At the r²SCAN+U level, Ca1 F5 Mo1 in P21/c, no. 14 shows a mean Bader basin volume (Ca) of 12.0 Å³, a mean Bader basin volume (Mo) of 13.2 Å³ and a mean Bader basin volume (F) of 16.4 Å³.
According to r²SCAN+rVV10, Ba1 Np1 S4 Tl1 in I4mm, no. 107 has a mean Bader basin volume (Tl) of 32.7 Å³, a mean Bader basin volume (Ba) of 29.2 Å³, a mean Bader basin volume (Np) of 17.4 Å³ and a mean Bader basin volume (S) of 32.1 Å³.
At the r2SCAN level, Co2 Nb1 Rh1 in P4/mmm, no. 123 shows a nearest neighbours (Co–Co) of 2.62 Å and a nearest neighbours (Nb–Rh) of 2.62 Å.
At the HSE06 level, LiSnF5 in C2/c shows a computed least direct gap of 7.26 eV, a computed band gap with spin-orbit coupling of 7.26 eV and a computed least direct gap with spin-orbit coupling of 7.26 eV.
At the r2SCAN level, RbTlCO3 in C2/m shows a computed least direct gap of 3.23 eV and a computed band gap with spin-orbit coupling of 3.11 eV.
According to r²SCAN+U, BiMn2O2(AsO4) in Pnma has a shear modulus of 33.9 GPa, a Young's modulus of 90.4 GPa, a Poisson ratio of 0.33, a density of 5.82 g/cm³, a hydrostatic bulk modulus of 85.4 GPa and a universal anisotropy index of 0.87.
At the r2SCAN level, Ge1 Mn1 O1 in Pmn21, no. 31 shows a site moments (Mn) of 3.67 μB, a site moments (Ge) of -0.05 μB and a site moments (O) of 0.06 μB.
According to r2SCAN, Au3 Ni1 Y4 in Pmm2, no. 25 has an interband ε2 (3 eV) of 6.3 and an interband ε2 (5 eV) of 5.7.
At the r2SCAN level, Ba3 Ir4 Zn2 in C2/m, no. 12 shows a states at Fermi level with spin-orbit coupling of 0.59 per eV per atom.
According to HSE06, Al1 Mn1 Sr2 Te5 in Cmc21, no. 36 has a computed band gap of 0.00 eV.
According to r2SCAN, Al1 Am3 Fe1 S7 in P63, no. 173 has a plasma frequency of 0.60 eV, a rms Fermi velocity of 0.64 ×10⁵ m/s, a resistivity times mean free path of 99.1 ×10⁻¹⁶ Ω m², a lowest plasma frequency of 0.54 eV, a highest plasma frequency of 0.69 eV and a resistivity times mean free path along best axis of 73.3 ×10⁻¹⁶ Ω m².
According to r²SCAN+rVV10, Br4 Cl1 Cs1 in I41/amd, no. 141 has a distance to the next valence band of 0.00 eV.
According to r2SCAN, In12 Pt7 Sr2 in P-6, no. 174 has an energy of formation of -0.67 eV/atom.
At the r²SCAN+rVV10 level, Br1 Cs1 F2 Sn1 in Cm, no. 8 shows a field gradient Vzz (Br) of 13.9 ×10²¹ V/m², a field gradient's asymmetry (Br) of 0.16, a quadrupole coupling size (Br) of 104 MHz, a highest NQR line (Br) of 52.2 MHz, a field gradient Vzz (F) of 7.83 ×10²¹ V/m² and a field gradient's asymmetry (F) of 0.34.
According to r²SCAN+rVV10, P2 Pt1 S6 in C2, no. 5 has a bulk over shear modulus of 1.67, a longitudinal sound speed of 3.84 km/s, a transverse sound speed of 2.22 km/s, a mean sound speed of 2.46 km/s, a Debye temperature of 267 K and a minimum lattice thermal conductivity of 0.61 W/(m K).
At the r2SCAN level, B6 Nb3 Ta2 in Cmmm, no. 65 shows an elastic constant (C11) of 579 GPa, an elastic constant (C12) of 130 GPa, an elastic constant (C13) of 179 GPa, an elastic constant (C22) of 590 GPa, an elastic constant (C23) of 161 GPa and an elastic constant (C33) of 509 GPa.